{"formula": "Heusler Ru₂TaAl", "sg": "Fm3̄m", "xc": "r²SCAN", "interband absorption edge [eV]": 0.51, "solar absorptance of an opaque sample [%]": 49, "visible light transmission (VLT) through a 10 nm film [%]": 17, "average interband ε₂ between 800 and 2500 nm": 8.8}
{"formula": "ZrTiSbAs", "sg": "P6̄m2", "xc": "r²SCAN", "per-atom electron population of the occupied Zr(4d) states": 3.2, "barycentre of the filled part of the Zr 4d band referenced to the Fermi energy [eV]": -2.67, "per-atom electron population of the occupied Ti(3d) states": 3.0, "barycentre of the filled part of the Ti 3d band referenced to the Fermi energy [eV]": -2.17, "per-atom electron population of the occupied Sb(5s) states": 1.6, "barycentre of the filled part of the Sb 5s band referenced to the Fermi energy [eV]": -9.77}